## TaN(001)/amorphous HfO2/TaN(001) with an excess of 4.8 O atoms nm⁻², Ta atom (bonded to 3 O at 1.99 to 2.12 Å and 5 N at 2.19 to 2.52 Å; bonded to the added O; 0.5 Å outside the electrode's outer plane) at interstitial O (2.2 Å into the amorphous HfO2 from the electrode's outer plane) in a stack
PBEsol ΔSCF on r2SCAN geometries results
remark: atoms' shifts narrowly missed their lab check; one small model of the interface; the stack has a lower, rebuilt form
core-level Ta 4f binding-energy shift (relative to the same atom without the defect): 0.10 eV
initial-state part of the Ta 4f shift (relative to the same atom without the defect): 0.06 eV
final-state (screening) part of the Ta 4f shift (relative to the same atom without the defect): 0.04 eV

## TiN(001)/amorphous Ta2O5/TiN(001) with an excess of 5.2 O atoms nm⁻², Ta atom (bonded to 6 O at 1.86 to 2.22 Å; 3.5 Å into the amorphous Ta2O5 from the electrode's outer plane) in a stack
LAK ΔSCF on r2SCAN geometries results
remark: atoms' shifts narrowly missed their lab check; one small model of the interface; the shift's zero is unsure by a few tenths of an eV
core-level Ta 4f binding-energy shift (relative to the mean line 3 to 5.5 Å from the metal in the amorphous Ta2O5): -0.41 eV

## 4H-silicon carbide, Ta_i, 4H polytype, charge +3, atom: Ta with 6 C at 1.93 to 2.64 Å and 5 Si at 2.27 to 2.50 Å, part of the defect
HSE06 ΔSCF on r2SCAN geometries results
remark: such values missed their lab check, which had only other elements; the frozen core may make Ta's shifts 10 to 20% too large
core-level Ta 4f binding-energy shift (relative to Ta on Si's site at charge +1): -0.54 eV